At the HSE06 level, a Ti atom occupying a Hf lattice site adjacent to the H interstitial in HfO4Zr (Pc, monoclinic) (polar orthorhombic phase, Hf and Zr in alternate (001) planes, charge -2, spin 1/2, about C1 symmetry, nucleus: O with 1 Ti at 2.13 Å, 2 Zr at 2.14 to 2.25 Å and 1 Hf at 2.23 Å, 2.13 Å from the atom with the most spin) shows an isotropic ¹⁷O hyperfine constant A_iso of 2.83 MHz, an axial component of the ¹⁷O hyperfine tensor, (A∥ − A_iso)/2 of -1.82 MHz, a ¹⁷O quadrupolar coupling constant C_Q of -0.79 MHz, a quadrupole asymmetry parameter of 0.67 and a N↑ − N↓ in the atom's Voronoi cell of 0.014 electrons.
According to DD-PBE0 on HSE06 geometries, Sn on Ga's site next to a vacancy of Ga in β-Ga2O3 (C2/m) (charge -1, spin 1/2, on the Ga site with 4 O at a mean 1.84 Å and the Ga site with 4 O at a mean 1.84 Å, about Cs symmetry, nucleus: O with 2 Ga at 1.98 to 1.99 Å, with the most spin) (remark: this charge is never the stable one) has an isotropic ¹⁷O hyperfine constant A_iso of -47.2 MHz, an axial component of the ¹⁷O hyperfine tensor, (A∥ − A_iso)/2 of -136 MHz, a ¹⁷O quadrupolar coupling constant C_Q of -14.8 MHz and a N↑ − N↓ in the atom's Voronoi cell of 0.938 electrons.
At the HSE06 level, Ga on Al's site next to interstitial H in theta-Al2O3 (C2/m) (charge 0, spin 1/2, on the Al site with 4 O at a mean 1.77 Å, about C1 symmetry, nucleus: O with 1 Ga at 1.83 Å and 2 Al at 1.83 to 1.86 Å, 2.24 Å from the atom with the most spin) (remark: this charge is never the stable one) shows an isotropic ¹⁷O hyperfine constant A_iso of -50.2 MHz, an axial component of the ¹⁷O hyperfine tensor, (A∥ − A_iso)/2 of -8.83 MHz, a ¹⁷O quadrupolar coupling constant C_Q of 3.81 MHz, a quadrupole asymmetry parameter of 0.77, a N↑ − N↓ in the atom's Voronoi cell of 0.050 electrons and a site-projected net spin of s character (PAW sphere) of 0.006 electrons.
At the r2SCAN on HSE06 geometries level, La on Hf's site next to Sc on Hf's site in monoclinic HfO2 (P21/c) (charge -1, spin 1/2, about C1 symmetry, nucleus: O with 1 Sc at 2.04 Å, 1 Hf at 2.07 Å, 1 O at 2.11 Å and 1 La at 2.35 Å, with the most spin) (remark: this charge is never the stable one; in a test radical the isotropic part was over 25% off the all-electron value) shows an isotropic ¹⁷O hyperfine constant A_iso of -81.9 MHz and an axial component of the ¹⁷O hyperfine tensor, (A∥ − A_iso)/2 of -77.0 MHz.
At the DD-PBE0 on HSE06 geometries level, a vacancy of O next to a vacancy of O in rutile GeO2 (P42/mnm) (charge +1, spin 1/2, about C2h symmetry, nucleus: O with 3 Ge at 1.86 to 1.97 Å, 1.97 Å from the atom with the most spin, mean of 4 alike) shows an isotropic ¹⁷O hyperfine constant A_iso of -52.1 MHz, an axial component of the ¹⁷O hyperfine tensor, (A∥ − A_iso)/2 of -7.23 MHz, a ¹⁷O quadrupolar coupling constant C_Q of 7.33 MHz and a N↑ − N↓ in the atom's Voronoi cell of 0.045 electrons.
According to PBEsol on HSE06 geometries, a P atom occupying an O lattice site in bixbyite In2O3 (charge +2, spin 1/2, about C1 symmetry, nucleus: O with 4 In at 2.13 to 2.25 Å, 2.95 Å from the atom with the most spin) (remark: this charge is never the stable one) has an isotropic ¹⁷O hyperfine constant A_iso of -9.65 MHz, an axial component of the ¹⁷O hyperfine tensor, (A∥ − A_iso)/2 of -8.44 MHz, a ¹⁷O quadrupolar coupling constant C_Q of 1.83 MHz and a N↑ − N↓ in the atom's Voronoi cell of 0.054 electrons.
At the DD-PBE0 on HSE06 geometries level, a Ni atom occupying a Hf lattice site in zircon-type HfO4Si (charge -1, spin 3/2, about Cs symmetry, nucleus: O with 1 Si at 1.62 Å, 1 Ni at 2.13 Å and 1 Hf at 2.21 Å, 2.13 Å from the atom with the most spin) shows an isotropic ¹⁷O hyperfine constant A_iso of -18.0 MHz, an axial component of the ¹⁷O hyperfine tensor, (A∥ − A_iso)/2 of -3.62 MHz, a ¹⁷O quadrupolar coupling constant C_Q of 3.73 MHz and a N↑ − N↓ in the atom's Voronoi cell of 0.052 electrons.
At the HSE06 level, Sc on Mg's site next to a vacancy of Mg in MgO (Fm-3m) (charge 0, spin 1/2, about Cs symmetry, nucleus: O with 5 Mg at 2.00 to 2.06 Å, 3.06 Å from the atom with the most spin, mean of 2 alike) (remark: HSE06, which gave the structure, may spread the hole too far) shows an isotropic ¹⁷O hyperfine constant A_iso of -3.44 MHz, an axial component of the ¹⁷O hyperfine tensor, (A∥ − A_iso)/2 of -5.46 MHz, a ¹⁷O quadrupolar coupling constant C_Q of 1.12 MHz, a quadrupole asymmetry parameter of 0.45, a N↑ − N↓ in the atom's Voronoi cell of 0.031 electrons and a site-projected net spin of s character (PAW sphere) of 0.001 electrons.
According to DD-PBE0 on HSE06 geometries, a Rh atom occupying a Zr lattice site in monoclinic O2Zr (charge +2, spin 3/2, about C1 symmetry, nucleus: O with 1 Rh at 1.91 Å and 2 Zr at 2.11 to 2.19 Å, 1.91 Å from the atom with the most spin, mean of 2 alike) (remark: a lower, rearranged state exists) has an isotropic ¹⁷O hyperfine constant A_iso of -3.52 MHz, an axial component of the ¹⁷O hyperfine tensor, (A∥ − A_iso)/2 of -6.90 MHz, a ¹⁷O quadrupolar coupling constant C_Q of -6.32 MHz and a N↑ − N↓ in the atom's Voronoi cell of 0.109 electrons.
At the r2SCAN on HSE06 geometries level, an O atom occupying an As lattice site adjacent to a Si atom occupying an As lattice site in cubic AsGa (charge -1, spin 1/2, about C1 symmetry, nucleus: O with 3 Ga at 1.98 to 2.04 Å, part of the defect, 3.05 Å from the atom with the most spin) (remark: this charge is never the stable one; in a test radical the isotropic part was over 25% off the all-electron value) shows an isotropic ¹⁷O hyperfine constant A_iso of -120 MHz and an axial component of the ¹⁷O hyperfine tensor, (A∥ − A_iso)/2 of -6.66 MHz.
According to r2SCAN on HSE06 geometries, a Na atom occupying a Zn lattice site adjacent to a S atom occupying an O lattice site in wurtzite OZn (P6_3mc, hexagonal) (charge 0, spin 1/2, about C3v symmetry, nucleus: O with 4 Zn at 1.96 to 1.98 Å, 3.21 Å from the atom with the most spin, mean of 3 alike) (remark: this charge is never the stable one; in a test radical the isotropic part was over 25% off the all-electron value) has an isotropic ¹⁷O hyperfine constant A_iso of -8.05 MHz and an axial component of the ¹⁷O hyperfine tensor, (A∥ − A_iso)/2 of -7.92 MHz.
At the HSE06 level, Pt on Ti's site in rutile TiO2 (P42/mnm) (charge +2, spin 1, about C1 symmetry, nucleus: O with 3 Ti at 1.96 to 1.97 Å, 2.76 Å from the atom with the most spin, mean of 3 alike) shows an isotropic ¹⁷O hyperfine constant A_iso of -2.39 MHz, an axial component of the ¹⁷O hyperfine tensor, (A∥ − A_iso)/2 of -1.76 MHz, a ¹⁷O quadrupolar coupling constant C_Q of 1.82 MHz, a quadrupole asymmetry parameter of 0.82, a N↑ − N↓ in the atom's Voronoi cell of 0.023 electrons and a site-projected net spin of s character (PAW sphere) of 0.001 electrons.
At the r2SCAN on HSE06 geometries level, a Hg atom occupying a Ti lattice site in tetragonal O3SrTi (I4/mcm, tetragonal) (charge -1, spin 1/2, about C1 symmetry, nucleus: O with 1 Ti at 1.78 Å, 1 Hg at 2.24 Å and 3 Sr at 2.47 to 2.99 Å, 2.24 Å from the atom with the most spin) (remark: this charge is never the stable one; some of the distortion may be the host's own; in a test radical the isotropic part was over 25% off the all-electron value) shows an isotropic ¹⁷O hyperfine constant A_iso of 8.26 MHz and an axial component of the ¹⁷O hyperfine tensor, (A∥ − A_iso)/2 of 0.39 MHz.
According to PBEsol on HSE06 geometries, a Cd atom occupying a Sn lattice site in rutile O2Sn (charge 0, spin 1, about D2h symmetry, nucleus: O with 2 Sn at 2.04 to 2.05 Å and 1 Cd at 2.15 Å, with the most spin, mean of 4 alike) has an isotropic ¹⁷O hyperfine constant A_iso of -13.6 MHz, an axial component of the ¹⁷O hyperfine tensor, (A∥ − A_iso)/2 of -17.7 MHz, a ¹⁷O quadrupolar coupling constant C_Q of 7.98 MHz and a N↑ − N↓ in the atom's Voronoi cell of 0.229 electrons.
According to PBEsol on HSE06 geometries, a Ca atom occupying an Y lattice site adjacent to a F atom occupying an O lattice site in cubic O3Y2 (charge -1, spin 1/2, on the Y site with 6 O at a mean 2.28 Å, about C1 symmetry, nucleus: O with 4 Y at 2.21 to 2.30 Å, 4.55 Å from the atom with the most spin) has an isotropic ¹⁷O hyperfine constant A_iso of -13.8 MHz, an axial component of the ¹⁷O hyperfine tensor, (A∥ − A_iso)/2 of -2.91 MHz and a N↑ − N↓ in the atom's Voronoi cell of 0.060 electrons.
At the HSE06 level, a Ge atom occupying a Si lattice site adjacent to a Mg atom occupying a Si lattice site in α-quartz O2Si (charge -1, spin 1/2, about C1 symmetry, nucleus: O with 1 Si at 1.61 Å and 1 Ge at 1.74 Å, 2.86 Å from the atom with the most spin) (remark: HSE06, which gave the structure, may spread the hole too far) shows an isotropic ¹⁷O hyperfine constant A_iso of -0.07 MHz, an axial component of the ¹⁷O hyperfine tensor, (A∥ − A_iso)/2 of -4.38 MHz, a ¹⁷O quadrupolar coupling constant C_Q of -6.72 MHz, a quadrupole asymmetry parameter of 0.36, a N↑ − N↓ in the atom's Voronoi cell of 0.022 electrons and a N_p↑ − N_p↓ in the atom's PAW sphere of 0.020 electrons.